Computed values

Task: estimate the r2SCAN ΔSCF on r2SCAN+rVV10 geometries result for a Ge atom (in GeH3; bonded to 3 H, and to 3 Co of the surface) of the adsorbed product of the step GeH4 → GeH3* + H* on clean (0001) surface of cobalt (at a coverage of 1.19/nm²) (remark: not checked against measurements; a 3p hole stands in for the 3d one; the product may have lower forms).
Answer: E_B(Ge 3d5/2) + Φ(adsorbate-free surface) − E_B(Ge 3d5/2 of Ge bonded to 4 H in gas-phase GeH4) -2.70 eV, germanium 3d5/2 chemical shift (initial-state part, relative to germanium bonded to 4 H in GeH4 vapour, after adding the work function of the surface without adsorbates) 0.87 eV and final-state (FS) term of the Ge 3d5/2 CLS (ref. Ge bound to 4 H in GeH4 gas, adsorbate-free surface WF added) -3.57 eV